Calculated properties

tetragonal Ru4CoAl5(110) [P4/mmm], 8.3 Å film
functional: r²SCAN+rVV10
remark: doubtful: it includes the strain energy of another functional's geometry
γ_surf: 2.71 J m-2

ZrCu2Sn [P63/mmc], Ta substituting for Zr, 1 in 8
functional: DFT (r2SCAN)
energy of substitution: 2.40 eV

orthorhombic Ti7As2S2 [Imm2], neutral sulfur monovacancy (V_S), 33-atom cell
functional: HSE12s
DOS within ~0.4 eV of EF: 0.533 states/eV per atom

cubic ordered TaW0.5Mo0.5 [Fm-3m], neutral tungsten-on-tantalum antisite (W_Ta), 32-atom cell
functional: rMS-RPBEl
DOS within ~0.4 eV of EF: 0.690 states/eV per atom

La3RhIn3Sn2 [P31m]
functional: hybrid DFT (HSE06)
DOS within ~0.4 eV of EF: 0.325 states/eV per atom

tetragonal BaAg3Sn [I4mm]
functional: DFT (r2SCAN)
volume per atom: 26.1 Å3/atom

tetragonal Zr2AuAg(100) [I4/mmm], 4.2 Å film
functional: r²SCAN+SOC
electron work function: 3.63 eV

cubic CsBH4(110) [F-43m], 12.8 Å film
functional: HISS
calculated band gap: 6.75 eV